Simulation summary

We ran r²SCAN on orthorhombic AlMnV2 (space group Immm, #71) and found that its plasma energy is 3.26 eV, its √⟨v_F²⟩ is 2.54 ×10⁵ m/s, its ρλ is 12.6 ×10⁻¹⁶ Ω m², its minimum plasma frequency is 1.94 eV, its largest principal plasma frequency is 4.49 eV and its ρ0λ along the best axis is 6.96 ×10⁻¹⁶ Ω m².